{"formula": "Ta2Si", "sg": "I4/mcm", "case": "nearest-neighbor N_i–V_Ta pair", "xc": "RPBE", "remark": "not checked against measurements", "formation energy relative to the most stable N site in the extreme Ta-rich limit, where a native defect has zero formation energy [eV]": 3.53, "formation energy relative to the most stable N site in the extreme Si-rich limit, where a native defect has zero formation energy [eV]": 1.13, "ΔE_f relative to the most stable N site (midpoint chemical potentials) [eV]": 2.09}